First-principles data

1. amorphous Al2O3 bearing F, in a rearranged configuration, one impact of a neutral 5 eV H atom, normal incidence, aim point 0.1 Å from the highest-lying Al, line–atom distances 0.84 Å (F, 1.3 Å above top) and 0.10 Å (Al, at top), 0 K slab, depth = distance below the highest host atom, negative when above: r2SCAN molecular dynamics (remark: one trajectory, not a mean; a learned potential made the glass) gain in potential energy (at 12.2 fs) 1.87 eV, gain in potential energy (at 14.7 fs) 0.57 eV, gain in potential energy (at 19.2 fs) 0.58 eV, gain in potential energy (at 23.8 fs) 0.98 eV, gain in potential energy (at 26.1 fs) 0.50 eV, gain in potential energy (at 30.5 fs) 0.23 eV
2. otherwise adsorbate-free AlN(10-10) surface, reaction NH3(g) + H* → NH2* + H2(g) (exchange with a surface group; the molecule's H atom bonds to the surface group's H atom, and the rest of the molecule stays on the surface) at a surface Al atom, slab model with a 1.23 nm² lateral cell: ωB97M-V//r2SCAN+rVV10 (remark: not checked against measurements; a higher saddle may lie on the way; the barrier may be largely the molecule's release from another site; the saddle covers only a later part of the step; the saddle covers only part of the step; the saddle may be that of another motion) reverse barrier (from the adsorbed products) 0.03 eV
3. the aqueous cleavage of the Si-O bond of SiF-O at a corner of the prism Si6O9, on the edge between its two triangles, whose other corners bear H (a cluster model of SiO2) by acid hydrolysis with H3O⁺, 3 further explicit waters, etchant at 1 mol/L, associative path: PBE0-D3(BJ)/SMD//B3LYP-D4 (remark: this method missed its lab check; in ωB97M-V/SMD it lies below a neighboring minimum, so is no barrier from that side; probably too high, as the hydronium must stay beside the bond) Gibbs energy of the third transition state relative to the separated reactants (H transfer, 25 °C) 99.2 kJ/mol
4. NH2/NH-terminated β-Si3N4(0001) (6.0 NH2 nm⁻², 6.0 NH nm⁻²), band of the rock of NH2 bonded to Si (one mode per cell) at the reacting site before the step N-H* + N-HfCl3* → (N)2HfCl2* + HCl (earlier: HfCl4 binds at N-H and loses Cl as HCl), computational cell 1.5 nm² in area: rev-vdW-DF2 (remark: such values missed their lab check in r2SCAN+rVV10; less sure, as it couples to atoms that were held) harmonic wavenumber 800 cm-1
5. trimethylsilylated α-cristobalite SiO2(101) (2.4 OSiMe3/nm², 2.4 OH/nm²), Ta atom (bonded to 5 F, and to O of the surface) of intact adsorbed TaF5, surface coverage 0.61 nm⁻²: r2SCAN on r2SCAN+rVV10 geometries (remark: one of several forms of this termination) Bader charge of Ta (ground state) 3.14 e
6. tetragonal (P4mm) PbTiO3(001) sandwiched between short-circuited Pt(001) electrodes, 17 cation layers with PbO termination, fcc Pt coherently strained to the film in-plane, ideal abrupt interfaces, single domain, full Ba substitution of the outermost cation plane at the top interface, polarization pointing to the top interface, plane 1 at the bottom interface: r2SCAN+rVV10 (remark: not checked against measurements) mean cation Bader charge in cation plane 7 1.43 e, mean cation Bader charge in cation plane 8 2.30 e, mean cation Bader charge in cation plane 9 1.43 e, mean cation Bader charge in cation plane 10 2.30 e, mean cation Bader charge in cation plane 11 1.43 e, mean cation Bader charge in cation plane 12 2.30 e
7. monoclinic zirconium oxide, vacancy on O's site, CN = 4 O site, neutral charge state, 1e20 cm⁻³, a < b < c: PBEsol (partly with r2SCAN force constants) + T-matrix and Boltzmann transport (remark: the same calculation in r2SCAN missed its lab check; the host's anharmonic force constants fit less well than usual; a lower structure may have been missed; this charge state may not be the stable one) lattice thermal conductivity at 300 K (along a) 10.0 W/(m K), lattice thermal conductivity at 300 K (along b) 11.9 W/(m K), lattice thermal conductivity at 300 K (perpendicular to a and b) 8.92 W/(m K)
8. C on S's site beside C on S's site across the layer in free-standing monolayer 2H-MoS2: rev-vdW-DF2 (remark: not checked against measurements) binding energy (positive if they attract) (between neutral defects) 0.40 eV
9. bare Ti(0001), C atom (in C5H14NSi; bonded to 3 H and N) of reacted SiMe3(NMe2) (split into C5H14NSi (on Ti) and H (on Ti)), coverage 0.84 per nm²: r2SCAN on r2SCAN+rVV10 geometries (remark: other products may be lower) Bader charge of C (ground state) 0.34 e, Bader charge of C (with the core hole, counting its charge) -0.81 e, adsorbate's gain of Bader electrons with the core hole (which overstates the charge transfer) 0.48
10. Ni(tmeda)Cl2 adsorbed on Al-terminated Ni2Al3(10-11), tmeda: tetramethylethylenediamine: rev-vdW-DF2 (remark: this method missed its lab check) adsorption energy (negative if bound) -4.91 eV, formation energy (against Ni(s), CH4(g), NH3(g), HCl(g) and H2(g)) 0.19 eV
11. rearranged form of amorphous InGaZnO4 with OH, then modified (added HF: 0.9 per nm²), recoil ejection of F from the surface, kick along the outward normal to the F atom, which has 1 F-Ga bond to the surface and lies 0.22 Å below the highest atom, 1.16 nm² cell at 0 K: r2SCAN+rVV10 on r2SCAN geometries (remark: not checked against measurements; a learned potential made the glass) frozen-atom removal energy (to take neutral F far away with every atom frozen) 5.83 eV
12. gas-phase dissociation Ti(tBu)(OMe)3 → Ti(tBu)(OMe)2 + OCH3: ωB97M-V//ωB97X-D3(BJ) (remark: not checked against measurements) bond dissociation energy at 0 K 4.34 eV
13. MoO2Cl2 adsorbed on germanium (100)-(2×1) with one SH and one H on every dimer, the SH groups lined up on the same side of the row, molecular adsorbate, areal density 0.78 nm⁻²: rev-vdW-DF2//r2SCAN+rVV10 (remark: not checked against measurements) adsorption energy (negative if bound) -0.54 eV
14. Al_3/GaN(10-10) (clean surface), lowest-energy structure found, unreacted with the surface: rev-vdW-DF2 (remark: the same calculation in r2SCAN+rVV10 missed its lab check; the intact adatom is only metastable) binding energy per atom against isolated adatoms (positive if bound) 0.38 eV, energy to detach one atom as an isolated adatom 0.54 eV
15. boron monoarsenide [F-43m, #216], Fe on B's site at the As core of the 90° Shockley partial, Burgers vector 1/6⟨112⟩, line along ⟨110⟩, glide plane (111), core structure: glide set, with the double-period reconstruction, one defect per 13.5 Å of line: r²SCAN (remark: an electronic state is unsure) distance from Fe to its nearest atom (in the bulk, charge -1) 2.26 Å, Löwdin charge of Fe (in the bulk, charge -1) 0.81 e, Hirshfeld moment of Fe (in the bulk, charge -1) 3.03 μB
16. a-InGaZnO (In:Ga:Zn = 2:2:1), O atom (neighbours Ga at 1.84 Å (which has 4 O), Zn at 1.92 Å (4 O), In at 2.20 Å (6 O)), melt-quench model no. 7, without defects, 1 eV smearing, energy calibration from the experimental ZnO peak position: r2SCAN with a full core hole (remark: such values missed their lab check; a learned potential made the glass) onset of the O K-edge absorption (where the cross-section reaches 0.25 Mb) 531.93 eV, centroid of the O K-edge absorption (over 528 to 548 eV) 538.88 eV, peak energy of the O K-edge absorption (1st of 3 peaks) 533.7 eV, peak energy of the O K-edge absorption (2nd of 3 peaks) 537.0 eV, peak energy of the O K-edge absorption (3rd of 3 peaks) 547.2 eV
17. osmium monosilicide [Pm-3m, #221], Si vacancy neighboring an O interstitial: r²SCAN relaxation volume (216-site supercell) 3.6 Å³, distance from the defect atom to the nearest Si atom 1.67 Å, distance from the O defect atom to the center of the vacant site 1.62 Å, Bader charge of the O defect atom -1.41 e
18. SiO2/4H-SiC (polar faces), added B atom (bonded to 3 C at 1.64 to 1.66 Å; 1.2 Å into the 4H-SiC from the interface at the Si face (0001) of 4H-SiC) at a Si dangling bond (backed by three C) with B in place of the Si (charge 0; 1.2 Å into the 4H-SiC from the interface at the Si face (0001) of 4H-SiC) in a stack: HSE06 ΔSCF (remark: atoms' shifts narrowly missed their lab check; one small model of the interface) core-level B 1s binding energy (from the valence band maximum of 4H-SiC, calibrated to one measured line) 188.84 eV
19. Si0.5Ge0.5(100), with OH on each dimer's Si and H on its Ge, on alternate sides of the row, etch step (*GeH)(*Si)2Si(OH) + H2O(g) + H2O(g) → (*Si)2Si(OH)2 + *GeH2 + H2O(g) (H2O breaking the Si-Ge dimer bond, with a second H2O as the proton's relay), at the Si that starts bonded to O at 1.66, Si at 2.35, Si at 2.36 and Ge at 2.47 Å, whose 2.47 Å bond breaks, 1.22 nm² cell: r2SCAN+rVV10 (remark: one random arrangement of the alloy; so low a frequency is only rough) lower bound on the transition state's imaginary frequency 101 cm-1
20. 4H-carborundum [P63mc, #186], C vacancy neighboring Si on the C site, hk configuration on the C sublattice, M = 1 μB (q = +1) and 0 μB (q = 0), metastable geometry in the +1 charge state: HSE mass-weighted displacement ΔQ between the charge states (+1/0) 1.85 amu^½ Å, largest displacement of an atom between the charge states (+1/0) 0.20 Å
21. an As vacancy near the interface of HfO2 on In-terminated InAs(001), 8.1 Å into the InAs from interface 1, the upper cation-terminated (001) face of InAs against HfO2, at a site bonded to 4 In: HSE (remark: one site in one model; one charge is only metastable; this method missed its lab check) transition level above valence band of InAs (+3/+2) 0.36 eV, transition level below conduction band of InAs (+3/+2) -0.11 eV, transition level above valence band of amorphous HfO2 (+3/+2) 2.92 eV, transition level below conduction band of amorphous HfO2 (+3/+2) 2.64 eV, transition level above valence band of InAs (+2/+1) -0.22 eV, transition level below conduction band of InAs (+2/+1) 0.46 eV
22. monoclinic HfO2 [P21/c], interstitial Ta, charge +3, atom: Ta with 7 O at 2.03 to 2.35 Å and 1 Hf at 2.52 Å, part of the defect: HSE06 ΔSCF on r2SCAN geometries (remark: such values missed their lab check, which had only other elements; the ground state's spin is unsure; the frozen core may make Ta's shifts 10 to 20% too large) core-level Ta 4f binding-energy shift (relative to Ta on Hf's site at charge +1) -2.33 eV
23. molybdenum monocarbide [P-6m2, #187], Pd dopant on a Mo site, chemical potentials bounded by the elemental phases or spontaneous vacancy formation, competing compounds not considered: PBEsol on r2SCAN geometries (remark: not checked against measurements) solution energy (Mo-rich, Pd from bulk Pd) 3.13 eV, solution energy (C-rich, Pd from bulk Pd) 2.68 eV
24. monoclinic gallia, Ti dopant on a Ga site neighboring a Be dopant on a Ga site, charge +1, spin 1/2, on the Ga site with 4 O at a mean 1.84 Å and the Ga site with 6 O at a mean 2.00 Å, about Cs symmetry, nucleus: Ga with 4 O at 1.82 to 1.86 Å, 3.24 Å from the atom with the most spin: r2SCAN on HSE06 geometries (remark: the isotropic part lacks core polarization; in a test radical the isotropic part was over 25% off the all-electron value) isotropic ⁶⁹Ga hyperfine coupling a -2.33 MHz, axial ⁶⁹Ga hyperfine coupling b (A∥ = a + 2b) 0.48 MHz